Computed values

[r2SCAN meta-GGA] MgPb₂Br₆ (space group P3̄1m): total (electronic + ionic) dielectric constant = 16.5
[DFT (PBE)] ordered Sn₀.₀₆₂₅Si₀.₃₁₂₅Ge₀.₆₂₅ (space group Imm2): formation energy referenced to the Amm2 phases of Sn₃Ge₅ and Si₃Ge₅ = 20.29 meV atom⁻¹